{"compound": "NiB (nickel monoboride)", "space_group": "Cmcm, no. 63", "method": "GGA-PBEsol", "mean density of states in a window of roughly ±0.2 eV centred on E_F [states/eV per atom]": 0.284, "Fermi velocity averaged over the Fermi surface [10⁵ m/s]": 4.798}
{"compound": "intermetallic BaIrCu(100) surface", "space_group": "C2/m, no. 12", "system": "t_film = 5.3 Å", "method": "r2SCAN+SOC", "mean density of states in a window of roughly ±0.2 eV centred on E_F [states/eV per atom]": 0.335}
{"compound": "TaNbPd", "space_group": "P4/nmm", "method": "SCAN+rVV10", "mean density of states in a window of roughly ±0.2 eV centred on E_F [states/eV per atom]": 0.736}
{"compound": "intermetallic VRuGa", "space_group": "I4mm, no. 107", "method": "r²SCAN", "mean density of states in a window of roughly ±0.2 eV centred on E_F [states/eV per atom]": 0.470, "Fermi velocity averaged over the Fermi surface [10⁵ m/s]": 3.389}